1. [Cu(H2O)4]⁺(aq) + C3H6NO2⁻(aq) ⇌ [Cu(C3H6NO2)(H2O)](aq) + 3 H2O, ligand, in any protonation state: β-alaninate: DLPNO-CCSD(T)/CBS//B3LYP-D4 plus ωB97M-V/SMD solvation with no outer waters (remark: the same calculation in ωB97M-V/SMD missed its lab check; the method's mean absolute error on like measurements is 9.5 log units) base-10 logarithm of the binding constant K at 25 °C 14.6